DFT results

formula	case	theory	remark	result
H_i in the interfacial region of Al₂O₃ on Si(001)	a-Al₂O₃, 1.0 Å from interface 2 (bottom Si(001) face against Al₂O₃), 1 O neighbours for q = +1, 1 Si neighbours for q = -1	TASK	one site in one model; one charge is only metastable; its rebonding leaves an atom further out short of a bond; the same calculation in HSE06 missed its lab check	Fermi energy relative to the Si VBM at which charge states +1 and 0 are equally stable 1.63 eV
O vacancy with added 2 H near the interface of SiO2 on Si(001) (model 2)	0.8 Å deep in Si, measured from interface 1	HSE	one site in one model; one charge is only metastable; this method missed its lab check	Fermi energy relative to the Si VBM at which charge states +2 and 0 are equally stable -0.55 eV; Fermi energy relative to the Si VBM at which charge states +1 and 0 are equally stable -1.38 eV; Fermi energy relative to the Si VBM at which charge states 0 and -1 are equally stable 3.04 eV; Fermi energy relative to the Si VBM at which charge states 0 and -2 are equally stable 2.08 eV
O vacancy near the interface of ZrO₂/SiO₂ on the Si(001) substrate	a-ZrO₂, 4.7 Å from interface 3 = 2nd SiO₂/ZrO₂ interface, 3×Zr coordination	HISS	one site in one model; one charge is only metastable; the glass itself may hold the carrier; not converged with the cell's size; the same calculation in HSE06 missed its lab check	Fermi energy relative to the Si VBM at which charge states 0 and -1 are equally stable 1.53 eV
N-vacancy–2F complex near the interface of a Si₂N₂O overlayer on Si(001)	0.2 Å deep in Si, measured from interface 1	TASK	one site in one model; one charge is only metastable; the same calculation in HSE06 missed its lab check	Fermi energy relative to the Si VBM at which charge states +3 and +2 are equally stable -0.27 eV; Fermi energy relative to the Si VBM at which charge states +2 and +1 are equally stable -0.08 eV
O-vacancy–2H complex near the interface of a HfSiO₄ overlayer on Si(001)	a-HfSiO₄, 0.4 Å from interface 1 = upper Si(001) surface in contact with HfSiO₄	TASK	one site in one model; a metastable level in HSE06; its depth differs with its charge; the same calculation in HSE06 missed its lab check	Fermi energy relative to the Si VBM at which charge states +2 and +1 are equally stable 0.62 eV
B on Si's site with added H near the interface of HfO2 on Si(001)	0.0 Å into the amorphous HfO2 from interface 1, the upper (001) face of Si against HfO2	HSE	one site in one model; one charge is only metastable; the passivant doesn't stay bonded at the defect; this method missed its lab check	Fermi energy relative to the Si VBM at which charge states 0 and -1 are equally stable 2.20 eV; Fermi energy relative to the Si VBM at which charge states 0 and -2 are equally stable 1.27 eV
an O vacancy near the interface of Hf0.5Zr0.5O2/SiO2 on Si(001)	1.3 Å into the amorphous SiO2 from interface 4, the lower (001) face of Si against SiO2, at a site bonded to 2 Si	HSE	one site in one model; one charge is only metastable; this method missed its lab check	Fermi energy relative to the Si VBM at which charge states +2 and 0 are equally stable -0.37 eV; trap level depth Ec − Et for the +2/0 transition, relative to Ec of silicon 1.49 eV; defect level (+2/0) above EV of a-Hf₀.₅Zr₀.₅O₂ 2.92 eV; trap depth below the conduction band of amorphous Hf₀.₅Zr₀.₅O₂, +2/0 transition 2.39 eV; defect level (+2/0) above EV of a-SiO₂ 3.43 eV; trap depth below the conduction band of amorphous SiO₂, +2/0 transition 4.04 eV
substitutional N on the Si site with added H near the Si₄O₅N₂/Si(001) interface	7.3 Å deep in Si, measured from interface 1	r²SCAN	one site in one model; one charge is only metastable; the passivant doesn't stay bonded at the defect; the same calculation in HSE06 missed its lab check	Fermi energy relative to the Si VBM at which charge states +1 and 0 are equally stable -0.47 eV
an N vacancy near the interface of Si3N4 on Si(111)	5.4 Å into the amorphous Si3N4 from interface 1, at a site bonded to 3 Si	HSE	one site in one model; one charge is only metastable; the defect moves or rebonds away from this site; this method missed its lab check	Fermi energy relative to the Si VBM at which charge states 0 and -1 are equally stable -0.16 eV; trap level depth Ec − Et for the 0/-1 transition, relative to Ec of silicon 1.29 eV; defect level (0/-1) above EV of a-Si₃N₄ 1.30 eV; trap depth below the conduction band of amorphous Si₃N₄, 0/-1 transition 3.14 eV
Si vacancy near the pseudomorphic Si/Si₀.₇₅Ge₀.₂₅(001) interface	7.4 Å deep on the Si side of interface 1, 4 Si bonds at the site	HSE	one site in one model; this method missed its lab check	Fermi energy relative to the Si VBM at which charge states -1 and -2 are equally stable 0.93 eV; trap level depth Ec − Et for the -1/-2 transition, relative to Ec of silicon 0.05 eV